DFT results

We ran rev-vdW-DF2//r2SCAN+rVV10 on the reaction O-SiH3* + H2Se → O-SiH2(SeH)* + H2 (co-reactant's ligand exchange; following O-H* + SiH3(NiPr2) → O-SiH3* + HNiPr2; the grafted Si is bonded to one O of the surface) on α-cristobalite SiO₂(101) at a hydroxyl coverage of 4.9 nm⁻² (one OH per silanol Si) (periodic cell with a 1.63 nm² cross section) (remark: not checked against measurements) and found that its adsorption energy before reaction (negative if bound) is -0.38 eV, its reaction energy (from the separated reactants to the separated products) is -0.72 eV, its reaction energy (from the separated reactants to the separated products, at the best site found) is -0.82 eV, its reaction energy (from the separated reactants to the adsorbed products, before desorption) is -0.81 eV and its desorption energy of the gaseous product is 0.09 eV.